Simulation summary

## Na2Ga2GeS6 in Fdd2
DD-RSH-CAM with spin-orbit coupling results
theoretical bandgap: 4.8 eV
measured: band gap = 3.1 eV (orthorhombic)

## FeB2O4 in P-1
r2SCAN+U results
ρ: 4.14 g/cm^3
decomposition energy (negative if stable): 17 meV per atom

## monoclinic Ag2HgSnTe2S2 in C2, (100) surface plane
r2SCAN results
surface formation energy: 0.2 J m⁻²

## orthorhombic calcium platinum oxide (CaPtO3) in Cmcm
full matrix elements in PBEsol, on HSE06's bands results
hole mobility μ_h (full matrix elements): 3.2 cm² V⁻¹ s⁻¹